{"formula": "α-cristobalite SiO2(101) with 4.9 single silanols per nm²", "case": "band of the antisymmetric Si-C stretch of CH3 bonded to Si (mixed with the motion of the slab's own bonds; rock of CH3 bonded to Si; 2 modes per cell) at the reacting site before the step O-SiMe3* + ZrCl4 → O-ZrCl3* + SiMe3Cl (earlier: SiMe3(NMe2) binds at O-H and loses NMe2 as HNMe2), 1.6 nm² cell", "xc": "PBEsol", "mean length of the bonds involved in the stretch [Å]": 1.864}